Simulation summary

Ge₃Si₂C(100) surface (I-4m2), 7.4 Å slab, dangling bonds saturated with H by HSE06 => ionization potential (IP) 4.4 eV
Ag₂SrTe₂ (P-3m1) by PET-OMat-S (machine-learned potential) => softest optical mode frequency at q = 0 (negative if unstable) 30.94 cm-1
Mo₂Y₂Ge₂C(100) surface (C2/m), 4.6 Å thick by r2SCAN => workfunction 3.6 eV
Al₃Zn₂MgSb₃Te₃ (Cm) by SCAN+rVV10 => heat of formation -0.4 eV per atom
Co₆Fe₂Sc₅Zr₃ (C2) by r2SCAN => ρ_calc 6.372 g/cm^3, mean nearest-neighbour (NN) spacing 2.714 angstrom, lattice constant a 6.300 angstrom, b-axis lattice constant 12.66 angstrom, c-axis length 6.299 angstrom, conventional-cell β 90.11 degrees
LuAP (LuAlO₃) (Pm-3m) by HSE06 => computed E_gap 4.7 eV
La3NiSi3 (Imm2), (010) surface, 8.7 Å film by LDA => DOS near EF (about ±0.2 eV) 1.014 states/eV per atom
stannite copper zinc germanium selenide (I-42m), As-on-Cu substitution, site fraction 1/8 by HSE06 => computed widest gap in the density of states around EF 0.505 eV, computed E_gap (HOMO-LUMO) 0.000 eV; vs lab value: undoped Cu2ZnGeSe4 (phase not stated): band gap 1.63 eV (direct)